Calculated properties

transition-state theory on r²SCAN+rVV10 gives H2 adsorbed on a full inhibitor layer of CF3COOH (bound by CF3COOH + OH* → C2O2F3* + H2O; 0.7 per nm²) on model SiOCH: methylated a-SiO2, 2.8 Si-CH3 nm⁻², 1.4 OH nm⁻² (in-plane cell area 1.45 nm², pressure of the gas 10 Pa) (remark: this method missed its lab check on layers' densities and losses; one patch of a glass that a learned potential made; the slab may have a lower form) a log10 of the equilibrium fractional coverage of the molecular (non-dissociated) precursor state at 250 °C, ignoring its reactions of -6.9. transition-state theory on rev-vdW-DF2//r²SCAN+rVV10 gives (cyclopentadienyl)tris(dimethylamido)hafnium adsorbed on a full inhibitor layer of 1,2,4-triazole (bound by triazole + NH2* → C2H2N3* + NH3; 3.4 per nm²) on amorphous Si3N4, surface groups: 4.3 NH2/nm² + 4.3 NH/nm² (in-plane cell area 1.16 nm², pressure of the gas 10 Pa) (remark: not checked against measurements; one patch of a glass that a learned potential made; the slab has a lower form; with estimated vibrations) a log10 of the equilibrium fractional coverage of the molecular (non-dissociated) precursor state at 250 °C, ignoring its reactions of -10.4. transition-state theory on optB88-vdW//r²SCAN+rVV10 predicts that dicarbonyl(methylcyclopentadienyl)(nitrosyl)molybdenum adsorbed on a full inhibitor layer of aniline (bound by aniline → C6H6N* + ½ H2; 2.0 per nm²), less one molecule per cell, on pristine W(110) (in-plane cell area 1.48 nm², pressure of the gas 10 Pa) (remark: not checked against measurements; the adsorbed molecule has taken so much charge that it has all but reacted; with estimated vibrations) has a log10 of the equilibrium fractional coverage of the molecular (non-dissociated) precursor state at 250 °C, ignoring its reactions of 0.0. transition-state theory on r²SCAN+rVV10 predicts that tricarbonyl(trimethylenemethane)ruthenium adsorbed on a full inhibitor layer of methanesulfonic acid (bound by MeSO3H → CH3SO3* + ½ H2; 5.4 per nm²), less one molecule per cell, on bare Cu(111) (1.48 nm² cell, gas at 10 Pa) (remark: not checked against measurements; the reference layer relaxed to a lower form; with estimated vibrations) has a log10 of the equilibrium fractional coverage of the molecular (non-dissociated) precursor state at 250 °C, ignoring its reactions of -8.4.